{"compound": "a-In-Ga-O (cation ratio In:Ga = 2:1)", "system": "In atom (bonded to 5 O; to 6 O without the defect; 3.73 Å from the defect) at an O vacancy (charge +2; the missing O was bonded to 2 In and 1 Ga; nearest metals Ga at 2.0 Å, In at 2.3 Å, In at 2.6 Å, Ga at 2.9 Å and Ga at 3.7 Å)", "method": "HSE06 on r2SCAN geometries", "remark": "such values missed their lab check, which had only other elements; a learned potential made the glass", "quadrupole coupling C_Q of ¹¹⁵In [MHz]": 304}
{"compound": "amorphous form of In2O3", "system": "In atom (bonded to 6 O; 3.55 Å from the defect) at interstitial H (charge -1; as H on metal; nearest metals In at 1.9 Å, In at 2.0 Å, In at 2.9 Å, In at 3.3 Å and In at 3.4 Å)", "method": "LAK on r2SCAN geometries", "remark": "such values missed their lab check, which had only other elements; a learned potential made the glass; the structure isn't a minimum in HSE06; usually not the lowest form at this charge", "quadrupole coupling C_Q of ¹¹⁵In [MHz]": 133}
{"compound": "a-In-Ga-O (cation ratio In:Ga = 3:1)", "system": "In atom (with a share of the trapped electrons; neighbours O at 2.08, 2.12, 2.17, 2.26 and 2.28 Å; nearest metal In at 2.71 Å; 2.68 Å from the defect) at interstitial H (charge -1; as a hydroxyl; nearest metals In at 2.4 Å, Ga at 2.6 Å, In at 2.6 Å, In at 2.7 Å and In at 2.8 Å)", "method": "r2SCAN meta-GGA", "remark": "such values missed their lab check, which had only other elements; a learned potential made the glass; it may ionize in a larger cell; metals trap two of the electrons, and in HSE06 such forms are almost never as stable as charge +1", "quadrupole coupling C_Q of ¹¹⁵In [MHz]": -192, "field-gradient asymmetry η": 0.31}
{"compound": "a-In-Zn-O (cation ratio In:Zn = 2:1)", "system": "In atom (with a share of the trapped electrons; neighbours O at 2.14, 2.16, 2.21 and 2.26 Å; nearest metal In at 3.22 Å; 2.03 Å from the defect) at an O vacancy with one H 4.4 Å away (charge -1; as H on metal; the missing O was bonded to 2 In and 2 Zn; the metals nearest to the vacant site are In at 1.8 Å, In at 2.0 Å, Zn at 2.2 Å, Zn at 3.2 Å and In at 3.5 Å)", "method": "r2SCAN meta-GGA", "remark": "such values missed their lab check, which had only other elements; a learned potential made the glass; the structure isn't a minimum in HSE06; it may ionize in a larger cell; metals trap two of the electrons, and in HSE06 such forms are almost never as stable as charge +1", "quadrupole coupling C_Q of ¹¹⁵In [MHz]": 199, "field-gradient asymmetry η": 0.81}
{"compound": "a-In-Zn-O (cation ratio In:Zn = 5:1)", "system": "In atom (bonded to 6 O; 3.78 Å from the defect) at an O vacancy (charge +2; the missing O was bonded to 3 In; nearest metals In at 2.1 Å, In at 2.1 Å, In at 2.7 Å, Zn at 3.0 Å and In at 3.8 Å)", "method": "LAK on r2SCAN geometries", "remark": "such values missed their lab check, which had only other elements; a learned potential made the glass", "quadrupole coupling C_Q of ¹¹⁵In [MHz]": 147}
{"compound": "amorphous oxide with a metal composition of In:Ga:Zn = 3:2:1", "system": "In atom (bonded to 5 O; to 6 O without the defect; 2.37 Å from the defect) at an O vacancy (charge +2; the missing O was bonded to 3 In and 1 Ga; nearest metals In at 2.3 Å, In at 2.4 Å, Ga at 2.4 Å, In at 2.5 Å and Ga at 3.7 Å)", "method": "LAK on r2SCAN geometries", "remark": "such values missed their lab check, which had only other elements; a learned potential made the glass", "quadrupole coupling C_Q of ¹¹⁵In [MHz]": -354}
{"compound": "amorphous oxide with a metal composition of In:Ga:Zn = 10:1:1", "system": "In atom (bonded to 5 O at 2.08 to 2.24 Å), defect-free, melt-quenched sample 5", "method": "LAK on r2SCAN geometries", "remark": "such values missed their lab check, which had only other elements; a learned potential made the glass", "quadrupole coupling C_Q of ¹¹⁵In [MHz]": 200}